Computed values

## Cu2Ta4O11 (space group C2/c)
r2SCAN+U results
density: 8.16 g/cm³
energy above competing phases: 21 meV/atom

## NdP2 (space group P2_1/c)
r²SCAN results
density: 5.26 g/cm³
energy above competing phases: 19 meV/atom
states at Fermi level: 0.04 per eV per atom